Calculated properties

[PBE0-D3(BJ)//ωB97X-D3(BJ)] the gas-phase dissociative ionization e⁻ + GeMe2Br → GeMeBr + CH3⁺ + 2 e⁻ (remark: not checked against measurements): reaction threshold energy from thermochemistry at 0 K = 11.76 eV
[r²SCAN+rVV10] 3-atom tungsten cluster on the α-cristobalite SiO2(101) surface functionalized with 4.9 NH2 groups per nm², most stable flat-lying geometry (remark: may include a change of the surface itself; the surface is metastable, as it has a lower form): shortest W-W distance in the cluster = 2.27 angstrom, shortest bond length to surface N = 2.35 angstrom, Σq_Bader over the cluster atoms = 0.07 e, cluster-projected net spin moment, Hirshfeld scheme = 1.8 μB, cluster/support interaction energy with the isolated cluster kept at its adsorbed geometry (positive for attraction) = 2.21 eV
[ωB97X-D3(BJ)] gaseous GaCl3(OH2), name: aquatrichlorogallium: shortest centre–ligand Ga–Cl bond distance = 2.125 angstrom, center-to-ligand d_max(Ga–Cl) = 2.146 angstrom, gallium–oxygen distance = 2.079 angstrom, smallest ∠(Cl–Ga–Cl) = 117 °, largest Cl–Ga–Cl bond angle = 118 °, smallest Cl–Ga–O bond angle = 95 °
[r2SCAN] amorphous In-Ga-Zn-O (In:Ga:Zn = 1:1:4), Zn atom (bonded to 5 O; to 4 O without the defect; 2.60 Å from the defect) at interstitial H (charge -1; as a hydroxyl; nearest metals Zn at 2.4 Å, Zn at 2.6 Å, Zn at 2.6 Å, Ga at 2.7 Å and In at 2.7 Å) (remark: such values missed their lab check; a learned potential made the glass; the structure isn't a minimum in HSE06; it may ionize in a larger cell; metals trap two of the electrons, and in HSE06 such forms are almost never as stable as charge +1): C_Q(⁶⁷Zn) = -20.3 MHz, η_Q = 0.49
[harmonic transition-state theory on RPBE//rev-vdW-DF2] CH3NH2* → CH3* + NH2* on Al-terminated Al3Ta(110): log10 of the forward rate constant in s⁻¹ at 200 °C = -3.3, log10 of the forward rate constant in s⁻¹ at 300 °C = -0.2, log10 of the forward rate constant in s⁻¹ at 400 °C = 2.0, log10 of the backward rate constant in site⁻¹ s⁻¹ at 300 °C and unit coverages = -9.0, log10 of the fraction of gas-phase collisions with the surface that lead to reaction at 300 °C = -12.0
[r²SCAN + spin-orbit coupling] Rb2SbBr6 (space group Fm-3m), r2SCAN structure (remark: without dispersion, so weakly bound layers or chains may lie too far apart): ρ₀λ product (constant mean free path approximation) = 65.1 ×10⁻¹⁶ Ω m²
[r2SCAN] low-density amorphous InGaZnO4 (5.53 g/cm³), O atom (bonded to 2 In and 2 Zn; 3.66 Å from the defect) at interstitial H (charge -1; as a hydroxyl; nearest metals In at 2.6 Å, In at 2.7 Å, In at 2.9 Å, Ga at 3.1 Å and In at 3.3 Å) (remark: such values missed their lab check; a learned potential made the glass; metals trap two of the electrons, and in HSE06 such forms are almost never as stable as charge +1): ¹⁷O NMR quadrupolar coupling parameter C_Q = 3.46 MHz, η_Q = 0.17
[r²SCAN+rVV10] cubic (B1) Al0.67Sc0.33N with 2.08% cation-site Ti and 2.08% anion-site C substitution, 0 GPa, Al31Sc16TiCN47 quasirandom supercell, single configuration (remark: not checked against measurements): unit-cell dimension a = 4.220 angstrom